LAK on r²SCAN geometries predicts that an O atom (bonded to 2 In and 1 Ga; 2.89 Å from the defect) at an O vacancy (charge +2; the missing O was bonded to 2 In, 1 Ga and 1 Zn; nearest metals In at 2.4 Å, In at 2.5 Å, Zn at 2.5 Å, Ga at 2.9 Å and Ga at 3.4 Å) in amorphous InGaZnO4 (cooled at 3 K/ps) (remark: such values missed their lab check; a learned potential made the glass) has a C_Q(¹⁷O) of 5.25 MHz.